HISS predicts that an O vacancy near the interface of amorphous HfO2 on amorphous Al2O3 (1.0 Å into the amorphous Al2O3 from interface 2, at a site bonded to 2 Al + 1 Hf) (remark: one site in one model; not converged with the cell's size; a lower structure may be missing; the same calculation in HSE06 missed its lab check) has a trap energy E_T − E_V for the +2/0 transition, with respect to the a-HfO2 valence band of 4.44 eV. HISS gives interstitial H atom in the vicinity of the a-HfO2/a-SiO2 interface (distance to interface 2 = 0.7 Å, in a-SiO2, CN(O) = 1 at q = +1, CN(Hf) = 1 at q = -1) (remark: one site in one model; a metastable level in HSE06; the H stays a proton, with its electrons on the stack's own atoms; its depth differs with its charge; the same calculation in HSE06 missed its lab check) a trap energy E_T − E_V for the +1/0 transition, with respect to the a-HfO2 valence band of 5.98 eV and a trap energy E_T − E_V for the 0/-1 transition, with respect to the a-HfO2 valence band of 2.79 eV.